Simulation summary

Formula  Space group  Case  Theory  Remark  Computed electronic band gap [eV]
tantalum niobium tungsten carbide (Ta₂NbWC₃)  R3m  -  DFT-HSE06  -  0.00
SnGeS₂Se₂  Cm  sheet, 4 monolayers  HSE06+D3  -  0.55
cobalt zinc silicide (Co₂ZnSi)  P4/mmm  -  DFT-HSE06  -  0.00
Sc-Pt-Ga compound Sc₂Pt₂Ga  -  (100) film, film thickness ~8 Å, plane indexed on the ordered lattice, Sn replacing the outermost Ga atoms  DFT-HSE06  -  0.00
Rh-Pt-Zn compound Rh₄Pt₅Zn  P4/mmm  (101) surface, 10.8-Å-thick slab  HISS  -  0.00
tantalum chromium aluminum carbide (TaCrAlC)  P6̄m2  (112̄0) surface, 7.4-Å-thick slab  DFT-HSE06  -  0.00
LuTeH  P6̄m2  -  WC  -  1.32
Sr-Ag compound Sr₈Ag  I4/mmm  (100) surface, 13.7-Å-thick slab  r²SCAN+rVV10+SOC  -  0.00
Sc2SiSe  Cmcm  (110) surface, 7.6 Å film  DFT (LDA)  -  0.00
MnWIr6  P-6m2  -  DFT-HSE06  not the ground state  0.00
calcium nickel silicide (CaNiSi₃)  I4mm  (100) surface, 6.1-Å-thick slab  BEEF-vdW  -  0.00
Sc-Zn-Al compound Sc₅Zn₄Al  P4/mmm  (101) surface, 13.0-Å-thick slab  DFT-HSE06  -  0.00